With r2SCAN+rVV10, we obtain for As₂F₁₂Mn (space group P1̄, triclinic) a cell parameter a of 4.876 Å, a unit-cell edge length b of 5.302 Å, a cell length c of 8.354 Å, a ρ of 3.923 g/cc, an avg. NN distance rNN of 1.764 Å and an average interlayer spacing of 7.964 Å.

With DFT-HSE06, we obtain for substitutional Br on the Cl site (Br_Cl) in As₂Ba₄ClI (space group P2/m, monoclinic) (1/4 substitution) a cell parameter a of 8.319 Å, a unit-cell edge length b of 4.800 Å, a cell length c of 8.512 Å, a ⟨dNN⟩ (dopant site, 6-fold coordination) of 3.619 Å and a ΔV_atom/V_atom of 0.541 %.